Formula, Case, Theory, Remark, Result
amorphous indium gallium zinc oxide with an atomic ratio of In:Ga:Zn = 1:1:2, O atom (of those within 4 Å) whose 1s level changes most at an O vacancy (charge 0), LAK with a full core hole on r2SCAN geometries, such values missed their lab check; a learned potential made the glass; some sites may ionize in a larger cell; some sites aren't minima in HSE06; some sites include a lasting rearrangement of the glass, "1σ width of the distribution of O K-edge spectral centroids over 32 absorbing sites 0.24 eV; O K-edge XAS centroid (528–548 eV, 1 eV broadening, calibrated to the measured ZnO peak), averaged over the 4 sites bonded to 2 Ga and 1 Zn 538.69 eV; O K-edge XAS centroid (528–548 eV, 1 eV broadening, calibrated to the measured ZnO peak), averaged over the 3 sites bonded to 1 Ga and 3 Zn 538.52 eV; 3-site mean of the normalised first moment M1/M0 of the O K-edge XAS for absorbers bonded to 1 In, 1 Ga and 1 Zn (528–548 eV integration window, 1 eV broadening, calibrated against the measured ZnO peak) 538.54 eV; 7-site mean of the normalised first moment M1/M0 of the O K-edge XAS for absorbers bonded to 1 In, 1 Ga and 2 Zn (528–548 eV integration window, 1 eV broadening, calibrated against the measured ZnO peak) 538.41 eV; O K-edge XAS centroid (528–548 eV, 1 eV broadening, calibrated to the measured ZnO peak), averaged over the 3 sites bonded to 1 In and 3 Zn 538.63 eV"
amorphous In-Ga-O with In:Ga = 1:2, "random O atom, defects: none", r2SCAN with a full core hole, such values missed their lab check; a learned potential made the glass, "1σ width of the distribution of O K-edge spectral centroids over 64 absorbing sites 0.32 eV; 12-site mean of the normalised first moment M1/M0 of the O K-edge XAS for absorbers bonded to 3 Ga (528–548 eV integration window, 1 eV broadening, calibrated against the measured ZnO peak) 538.91 eV; O K-edge XAS centroid (528–548 eV, 1 eV broadening, calibrated to the measured ZnO peak), averaged over the 16 sites bonded to 2 In and 1 Ga 538.47 eV; O K-edge XAS centroid (528–548 eV, 1 eV broadening, calibrated to the measured ZnO peak), averaged over the 8 sites bonded to 2 In and 2 Ga 538.54 eV; O K-edge XAS centroid (528–548 eV, 1 eV broadening, calibrated to the measured ZnO peak), averaged over the 4 sites bonded to 3 In and 1 Ga 538.57 eV; O K-edge XAS centroid (528–548 eV, 1 eV broadening, calibrated to the measured ZnO peak), averaged over the 21 sites bonded to 1 In and 2 Ga 538.77 eV"